Within r²SCAN+rVV10, Hf0.5Zr0.5O2 in the antipolar Pbca structure with a cation-site Te doping level of 6.25% (stress-free, Hf15Zr15Te2O64 SQS supercell, one configuration) is found to have a volume per cation site of 33.62 Å3.

Within CCSD(T)//ωB97X-D3(BJ), the gas-phase dissociative ionization e⁻ + GaMe(NH2)2 → Ga(NH2)2⁺ + CH3 + 2 e⁻ (remark: not checked against measurements) is found to have a 0 K thermochemical limit for the reaction of 10.04 eV.

Within RPBE//rev-vdW-DF2, the reaction Al(C2H5)3Br* → Al(C2H5)3* + Br* on Al-terminated Al3Ta(110) (remark: the barrier may be too low, as DFT didn't follow the whole path) is found to have an activation barrier relative to the adsorbed reactant of 0.38 eV.

Within r²SCAN, a freestanding 0.76 nm thick membrane with (110) surface orientation, made of Cu (space group Fm-3m) (6 atomic planes, ordered array of 5.5 N adatoms per nm² on the upper surface) (remark: the adsorbed layer is unstable against desorbing as molecules) is found to have an adsorbate height h_N measured from the film's topmost atom of 0.26 Å and a d_min(N_ads–Cu) of 1.85 Å.

Within r²SCAN, Ag on Hf's site in amorphous Hf41Si11N48 (mean over sites) (remark: a learned potential made the glass) is found to have a Bader charge on the Ag atom of 0.12 e, a volume of the Bader basin of Ag of 18.4 Å3, a magnetic moment of Ag of 0.0 Bohr magnetons and a shortest interatomic distance from Ag of 2.33 Å.

Within HSE06 on r²SCAN geometries, a metal with a share of the trapped electrons at an O vacancy holding one H (charge -1; with two electrons trapped on metals) in low-density amorphous InGaZnO4 (4.75 g/cm³) (remark: such values missed their lab check, which had only other elements; a learned potential made the glass; some sites may ionize in a larger cell; some sites aren't minima in HSE06; some sites include a lasting rearrangement of the glass; most sites are probably less stable than at charge +1) is found to have a ¹¹⁵In NMR quadrupolar coupling magnitude abs(C_Q), averaged over 26 In sites of 302 MHz, a ¹¹⁵In quadrupole coupling e²qQ/h (C_Q), smallest magnitude among 26 sites occupied by In of 119 MHz, a maximum magnitude of the ¹¹⁵In quadrupolar coupling constant C_Q over 26 In sites of 464 MHz, a 1σ width of the distribution of indium-115 quadrupolar coupling (C_Q) magnitudes over 26 In sites of 98 MHz, a mean magnitude of the ¹¹⁵In quadrupolar coupling constant C_Q over the 5 sites coordinated by 2 O of 375 MHz and a mean magnitude of the ¹¹⁵In quadrupolar coupling constant C_Q over the 9 sites coordinated by 3 O of 341 MHz.

the surface reaction CHNH_ads → CNH_ads + H_ads on HfN(100), Hf/N termination was studied in optB88-vdW//rev-vdW-DF2 (remark: the same calculation in rev-vdW-DF2 missed its lab check; the program warned about an electronic state), where its activation barrier relative to the adsorbed reactant equals 1.17 eV.

Within PBEsol on r²SCAN+rVV10 geometries, a freestanding (100)-oriented ZrO2 thin film 5 cation layers thick, cut from the ferroelectric orthorhombic Pca2_1 phase (polar c axis, bare surfaces) (remark: not checked against measurements) is found to have a bulk energy difference ΔE, parent phase minus monoclinic (P21/c) phase of 52.3 meV per cation.

Within HSE06, V_O with added N near the a-SiO2/a-InGaZnO4 interface (model 2) (in the amorphous InGaZnO4, 6.6 Å away from interface 1) (remark: one site in one model) is found to have a net spin moment of the cell at charge +3 of 2 Bohr magnetons, a d_min of the N atom (bond to O, q = +3) of 1.221 Å, a Q(N) from IAO analysis, charge state +3 of -0.15 e and a maximum Hirshfeld spin moment on a single atom (N), charge state +3 of 0.87 Bohr magnetons.

Within HSE06//r²SCAN+rVV10, the removal of one surface atom as NH3(g) on HCl-exposed β-Si3N4(0001) with 6.0 NH2/nm² and 6.0 NH/nm², after 0.7 HCl/nm² had adsorbed (surface unit cell of 1.50 nm²) (remark: not checked against measurements; an upper bound) is found to have a ΔE_rem (minimum over sites found, any ligands supplied by the surface) of 0.37 eV.

Ga-doped Ge (Fd-3m, 3.12 at.% substitutional Ga, 1.4×10²¹ cm⁻³) (periodic charge-neutral doping, pristine r2SCAN lattice constants) was studied in r²SCAN, where its average linear lattice strain if the cell were allowed to relax equals 0.004 % and its linear lattice strain per unit dopant concentration equals 0.03 Å3.

the reaction HN(CH3)2* → N(CH3)2* + H* on Co/Si-terminated CoSi(100) was studied in harmonic transition-state theory on r²SCAN+rVV10//rev-vdW-DF2 (remark: the same calculation in rev-vdW-DF2 missed its lab check on barriers; the slab's lower magnetic state isn't used), where its log10 k_fwd (s⁻¹) at 200 °C equals 2.0, its log10 k_fwd (s⁻¹) at 300 °C equals 3.9, its log10 k_fwd (s⁻¹) at 400 °C equals 5.2, its log10(k_rev/s⁻¹) at 300 °C, per site at unit coverages equals 4.3 and its log₁₀ of the surface reaction probability per collision from the gas phase at 300 °C equals -0.2.